First-principles data

- rearranged form of amorphous HfO2 with F, then modified (O replaced by 2 F: 3.3 per nm²), recoil ejection of HfF5 from the surface, single trajectory, E_recoil = 15.99 eV, HfF₅ with its bridging ligands kicked collectively along the outward normal, 1 Hf–O + 1 Hf–F + 4 F–Hf bonds to the surface, Hf depth 2.21 Å below the top atom, cell area 1.19 nm², 0 K: r2SCAN molecular dynamics (remark: may be off, as the trajectory didn't conserve energy well; a learned potential made the glass) instantaneous restoring force experienced by the HfF₅ moiety at time 15.97 fs 5.82 eV/Å, instantaneous restoring force experienced by the HfF₅ moiety at time 32.35 fs 4.71 eV/Å, instantaneous restoring force experienced by the HfF₅ moiety at time 53.14 fs 3.15 eV/Å, instantaneous restoring force experienced by the HfF₅ moiety at time 72.81 fs 2.30 eV/Å, instantaneous restoring force experienced by the HfF₅ moiety at time 93.38 fs 1.49 eV/Å, instantaneous restoring force experienced by the HfF₅ moiety at time 117.95 fs 1.36 eV/Å